First-principles data

Compound  Symmetry  Functional  N(E) within ~0.4 eV of EF [states/eV per atom]
CuAu2Pd5  Pbam  r2SCAN+rVV10  0.971
rock-salt ThGe  -  TASK  0.237